Calculations on hydrogen interstitial (H_i) in amorphous In-Zn oxide with In:Zn = 1:2 (independent structural model 3 with 156 atoms) with DD-PBE0 + transition-state theory with r2SCAN prefactors (remark: a learned potential made the glass; the activation energy is too high, to judge by measurements) yield an activation energy of the defect's diffusivity (charge +1, 100 to 400 °C) of 1.47 eV and a log10 of the diffusivity's Arrhenius prefactor in cm²/s (charge +1, 100 to 400 °C) of -0.3.
Calculations on the surface reaction SiCl3F* → SiCl3* + F* on the Si-terminated IrSi(011) surface (axes b < a < c) with harmonic transition-state theory on rev-vdW-DF2 (remark: this method missed its lab check on barriers; the path may rise further; only an estimate, as no saddle converged; further bonds break past the saddle) yield a log10 of the forward rate constant in s⁻¹ (200 °C) of 3.7, a log10 of the forward rate constant in s⁻¹ (300 °C) of 5.2, a log10 of the forward rate constant in s⁻¹ (400 °C) of 6.3, a log10 of the backward rate constant in s⁻¹ (300 °C, per site at unit coverages) of -7.5 and a log10 of the reaction probability per collision from the gas (300 °C) of -7.5.
With r2SCAN+rVV10, we obtain for a free-standing (110) slab of tetragonal (P42/nmc) HfO2 with 4 cation layers (Miller indices referred to a 3.6 × 3.6 × 5.2 Å cell, 2 H2O adsorbed per 26 Å² surface cell on each side) (remark: this method missed its lab check; the bare film was held to its symmetry) an energy change from the bare film (per H2O taken up, negative if favorable) of -2.246 eV.
With r2SCAN+rVV10, we obtain for Hf0.5Zr0.5O2 in the orthorhombic Pbcn structure with 12.5% Al and 12.5% Nb substitution on the cation sublattice (zero pressure, one Hf12Zr12Al4Nb4O64 SQS) an effective coordination number of Al of 5.5, a mean bond length of Al of 1.938 Å, an effective coordination number of Hf of 5.7, a mean bond length of Hf of 2.071 Å, an effective coordination number of Zr of 5.7 and a mean bond length of Zr of 2.087 Å.